First-principles data

amorphous InGaZnO₄ generated with a cooling rate of 270 K/ps, O atom (bonded to 2 In, 1 Ga and 1 Zn at 1.94 to 2.23 Å), melt-quench model no. 3, without defects by r²SCAN with semicore states (remark: such values missed their lab check; a learned potential made the glass) -> C_Q (e²qQ/h) of ¹⁷O 3.76 MHz